Computed values

At the PET-OMat-S (machine-learned potential) level, trigonal Sc₃As₂Se (space group P-3m1) (+1.5% uniaxial strain along [11-20]) shows an average volume per atom of 21 Å^3/atom.
According to DFT-PBEsol, B2 CaCd (space group Pm-3m) has an average volume per atom of 27 Å^3/atom.
According to DFT-r2SCAN, tetragonal CaFe₂Si₂ (space group I4/mmm) (-3% uniaxial strain along [001], other dimensions held) (remark: doubtful) has a μ_orb of the most magnetic element of 0.052 Bohr magnetons, an energy difference ΔE with respect to the unstrained lattice of 8.998 meV per atom and a σ_uniaxial (tensile > 0) of -6.466 GPa.
According to DFT-PBEsol, orthorhombic HfTiAu₈Zn₆ (space group Cmmm) (+1.2% uniaxial strain along [100]) has an average volume per atom of 16 Å^3/atom.
According to PET-OMAD-S+D3(BJ) (machine-learned potential), AlOBr (space group Pmmn) has a K0 of 61 GPa.
At the PET-OMAD-S (machine-learned potential) level, cubic SrAg₄Sn (space group F-43m) (remark: without LO-TO splitting) shows a highest Γ-point phonon frequency of 209 cm^-1.
According to HSEsol, tetragonal WPtNi₆ (space group P4/mmm) has a theoretical VBM–CBM gap of 0.0 eV.
At the DFT-PBEsol level, tetragonal La₅As₄Sb (space group I4/mmm) (+1.5% biaxial strain in the (001) plane) shows a density of states within about 0.2 eV of the Fermi energy of 0.098 states/eV per atom, an energy difference ΔE with respect to the unstrained lattice of 6.870 meV per atom and an average in-plane stress (σxx + σyy)/2 (tensile > 0) of 2.418 GPa.
According to DFT-HSE06, tetragonal Hg₄SSe₂Te (space group P4mm) has a theoretical VBM–CBM gap of 0.0 eV.
At the rMS-RPBEl level, PdCr2Te4 (space group C2/m) (remark: not the ground state; doubtful: it includes the strain energy of another functional's geometry) shows a heat of formation of -0.3 eV per atom.
At the GFN1-xTB (tight binding) level, trigonal NbMo₃SSe₇ (space group P3m1) (+1.6% biaxial strain in the (0001) plane) shows a density of states within about 0.4 eV of the Fermi energy of 0.300 states/eV per atom.
According to r2SCAN+rVV10, NbSnS2Se2 (space group P-3m1) has an average volume per atom of 23 Å^3/atom.
According to PET-OMat-S (machine-learned potential), FeZnTi2O6 (space group R3) has an average volume per atom of 11 Å^3/atom.
At the DFT-HSE06 level, Pd4In3Sn2 (space group C2/m) shows an average volume per atom of 20 Å^3/atom.
At the LDA+U level, Ba2SrHgO4 (space group P2/m) shows a theoretical direct band gap of 1.191 eV.
At the PET-OMat-S (machine-learned potential) level, hexagonal Mo₄InAlC₂ (space group P-6m2) (remark: without LO-TO splitting) shows a highest Γ-point phonon frequency of 586 cm^-1.